bare W(100), one impact of a neutral 25 eV He atom, incident along the normal, on a line that passes 1.18 Å from W at the top and 1.37 Å from W 1.5 Å below the top, slab at 0 K by r2SCAN molecular dynamics (remark: one trajectory, not a mean) → largest depth attained by He along the inward normal from the uppermost host atom (negative above it) 2.07 Å, closest approach d_min of the incident particle to any W atom 1.06 Å, max. recoil energy (target W atoms) 1.55 eV